We ran ωB97M-V/SMD//B3LYP-D4 with no outer waters on aqueous [Co(OH)4(H2O)2]⁻ (octahedral, singlet) and found that its lowest Co–OH WBI is 0.41, its max. WBI(Co–OH) is 0.52 and its Wiberg bond index (WBI) of the Co–water bond is 0.21.